{"formula": "an isolated pair of neutral Li and N atoms", "case": "lowest electronic state found, relative to the separate atoms", "xc": "scalar-relativistic LDA", "remark": "not checked against measurements", "interaction potential at an internuclear distance of 0.05 Å [eV]": 4503.1, "interaction potential at an internuclear distance of 0.07 Å [eV]": 2904.3, "interaction potential at an internuclear distance of 0.1 Å [eV]": 1770.2, "interaction potential at an internuclear distance of 0.125 Å [eV]": 1271.3, "interaction potential at an internuclear distance of 0.15 Å [eV]": 952.5, "interaction potential at an internuclear distance of 0.2 Å [eV]": 574.3}
{"formula": "Ge–Si bond cleavage in Ge(SiH₃)(OH)₂-SiH₃ (SiGe cluster model) by HO₂⁻ in aqueous solution with the anion's O–O bond left intact", "case": "explicit solvation by 3 further H2O, 1 mol dm⁻³ etchant, by an associative mechanism", "xc": "ωB97M-V/SMD//B3LYP-D4", "remark": "this method missed its lab check; no saddle was found, so a constrained structure stands in for it", "electronic energy of the first transition state (Ge-O bond formation) relative to the separated reactants [kJ mol⁻¹]": -33.3}
{"formula": "amorphous oxide of In and Ga in the atomic ratio 1:1", "case": "Ga atom (bonded to 4 O; 2.87 Å from the defect) at interstitial H (charge +1; as a hydroxyl; nearest metals Ga at 2.4 Å, In at 2.6 Å, Ga at 2.9 Å, In at 3.0 Å and In at 3.2 Å)", "xc": "LAK on r2SCAN geometries", "remark": "such values missed their lab check; a learned potential made the glass", "C_Q (e²qQ/h) of ⁷¹Ga [MHz]": 11.8}
{"formula": "process HCl + V(O)(OH)₂(OV(O)(OH)₂) → V(O)Cl(OH)₂ + V(O)(OH)₃ in the aqueous phase", "case": "1 mol dm⁻³ in pure water, undissociated forms, no explicit solvent", "xc": "LC-ωPBE-D3(BJ)/SMD//B3LYP-D4", "remark": "checked against only a few measurements", "Δ_rG(25 °C) [kJ mol⁻¹]": -15.0}
{"formula": "SiH₂Br₂ adsorbed on the Si-terminated (112) surface of tetragonal WSi₂", "xc": "optB88-vdW//rev-vdW-DF2", "remark": "the same calculation in rev-vdW-DF2 missed its lab check on binding energies", "adsorption free energy in the harmonic approximation at 200 °C and 10 Pa [eV]": 0.69, "adsorption free energy in the harmonic approximation at 300 °C and 10 Pa [eV]": 0.94, "adsorption free energy in the harmonic approximation at 400 °C and 10 Pa [eV]": 1.18}
{"formula": "clean Si(001)-2×1, strained by +1.5% in its plane", "case": "reaction N (adatom) + Si (top layer) → N (top layer) + Si (adatom) (an adatom's exchange into the top layer), 2.44 nm² cell", "xc": "transition-state theory on rev-vdW-DF2//r2SCAN+rVV10", "remark": "not checked against measurements; its electronic state is in doubt", "common logarithm of the reaction rate constant over the barrier (s⁻¹) at T = 400 °C": 5.0, "common logarithm of the reaction rate constant over the barrier (s⁻¹) at T = 600 °C": 6.9, "common logarithm of the reaction rate constant over the barrier (s⁻¹) at T = 800 °C": 8.0, "common logarithm of the reaction rate constant over the barrier (s⁻¹) at T = 1000 °C": 8.8}
{"formula": "gaseous Li(OH)", "case": "name: hydroxolithium", "xc": "ωB97M-V without VV10//ωB97X-D3(BJ)", "permanent dipole moment [D]": 4.47}
{"formula": "dissociation of Rh(CO)₂(NO)⁺ into Rh(CO)(NO) and CO⁺ in the gas phase", "xc": "ωB97M-V//ωB97X-D3(BJ)", "remark": "not checked against measurements; unsure, as CCSD(T) disagrees", "0 K dissociation energy [eV]": 7.37}
{"formula": "Ti_Al at the 180° domain wall parallel to (11-20) in hexagonal wurtzite AlN", "case": "armchair IDB, q = +1, 1 defect per 107 Å² of wall, rigid planar wall motion", "xc": "r2SCAN on r2SCAN+rVV10 geometries", "remark": "not checked against measurements", "domain-wall motion barrier without the defect, for the same wall area [eV]": 2.048}
{"formula": "β-Si3N4", "sg": "P63/m", "case": "Sb on N's site, on the N site with 3 Si neighbours at a mean 1.74 Å, net spin 0 μB at charge 0 and 1 μB at charge -1", "xc": "HISS", "remark": "it has rearranged away from the named sites; one charge is never the lowest (negative U); the carrier changes its orbital on the way; such barriers missed their lab check, and real ones can be far lower", "Marcus barrier height for electron trapping at the defect with charge 0 [eV]": 0.03}
{"formula": "an O vacancy in amorphous InGaZnO4", "case": "mean over O sites bonded to 3 In", "xc": "DFT-r2SCAN", "remark": "a learned potential made the glass; not checked against measurements", "ΔE relative to the O-site average, q = +2 [eV]": 0.05}
{"formula": "gas-phase reaction SiH3(CF3) → SiH2 + CHF3", "xc": "ωB97M-V//PBE0-D3(BJ)", "remark": "this method missed its lab check", "one-step enthalpic barrier at 298 K [kJ mol⁻¹]": 304.0, "ΔG‡ (298 K, 1 bar), one step [kJ mol⁻¹]": 301, "ΔG‡ (500 K, 1 bar), one step [kJ mol⁻¹]": 299, "ΔG‡ (700 K, 1 bar), one step [kJ mol⁻¹]": 299}